We ran r2SCAN on Be on Si's site next to O on C's site in 4H-SiC in P63mc (4H polytype, charge 0, on the C site with 4 Si at 1.88 to 1.90 Å and the Si site with 4 C at 1.88 to 1.89 Å) (remark: such values missed their lab check) and found that its ΔEB(C 1s) w.r.t. perfect bulk (initial-state approx., 1 atom, 2.3 Å from defect center) is -0.82 eV, its average change in carbon 1s binding energy from its perfect-crystal value for 2 atoms 2.4 Å from the defect center (initial-state approximation) is -0.82 eV, its ΔEB(C 1s) w.r.t. perfect bulk (initial-state approx., 1 atom, 3.2 Å from defect center) is 0.26 eV, its average change in carbon 1s binding energy from its perfect-crystal value for 2 atoms 3.7 Å from the defect center (initial-state approximation) is 0.26 eV and its average change in carbon 1s binding energy from its perfect-crystal value for 2 atoms 3.9 Å from the defect center (initial-state approximation) is 0.20 eV.